Calculated properties

At the mBJ level, HfGe2SiO8 (space group Pmmm) (on the lattice of HfSn2SiO8) shows a theoretical energy gap of 2.1 eV. According to PW91, ordered Sr0.5Ca0.5SnO3 (space group P4/mmm, No. 123) has a theoretical minimum direct band gap of 2.118 eV.